Simulation summary

r²SCAN run on La3Si2 (space group P4/mbm) finished: lattice constant a = 7.945 angstrom, c = 4.474 angstrom; vs lab value: a = 7.87, c = 4.5 Å